{"formula": "Ru(0001) with hcp-site O at one-quarter-monolayer coverage in a (2×2) arrangement", "case": "band of the antisymmetric Pt-C stretch of CH3 bonded to Pt (mixed with the skeletal bend at CH bonded to two C and Pt; 3 modes per cell) at the reacting site after the step Pt(MeCp)Me3 → C9H15Pt* + H* (Pt(MeCp)Me3 dissociates at a C-H bond of the ring's methyl), 1.0 nm² cell", "xc": "r2SCAN+rVV10", "remark": "such values missed their lab check in r2SCAN+rVV10; the product may have lower forms", "intensity-weighted centroid of the harmonic frequencies [1/cm]": 565, "ω_harm (D in place of H) [1/cm]": 477}
{"formula": "SrO-terminated, hydroxylated and reconstructed tetragonal SrTiO3(001) surface with two-Sr-bridging OH and lattice OH, after exchanging 0.8 OH per nm² for Br", "case": "reaction OH(surface) + 1/2 Br2(g) → Br(surface) + 1/2 O2(g) + 1/2 H2(g), 1.21 nm² cell", "xc": "HSE06//r2SCAN+rVV10", "remark": "not checked against measurements", "avg. reaction energy, zero to current coverage [eV]": 0.79}
{"formula": "wet-etch step hydrolysing the Si-H bond of SiH(GeH3)2-H (SiGe cluster model) with water and assisting H3PO4", "case": "3 further explicit waters, etchant at 1 mol/L, direct path with no adduct", "xc": "LC-ωPBE-D3(BJ)/SMD//B3LYP-D4", "remark": "this method missed its lab check; the change with temperature is unreliable", "per-bond log10 TST rate (rate in s⁻¹) for 1 M etchant at T = 80 °C": -8.6, "per-bond log10 TST rate (rate in s⁻¹) for 1 M etchant at T = 160 °C": -6.4}
{"formula": "amorphous In-Zn oxide (In:Zn = 1:2)", "case": "O atom (bonded to 1 In and 3 Zn; 3.02 Å from the defect) at an O vacancy holding one H (charge -1; as H on metal; the missing O was bonded to 4 Zn; nearest metals Zn at 1.8 Å, Zn at 1.8 Å, Zn at 2.0 Å, Zn at 2.1 Å and Zn at 2.9 Å)", "xc": "LAK on r2SCAN geometries", "remark": "such values missed their lab check; a learned potential made the glass; it may ionize in a larger cell; metals trap two of the electrons, and in HSE06 such forms are almost never as stable as charge +1", "¹⁷O quadrupole coupling constant (C_Q) [MHz]": 1.29}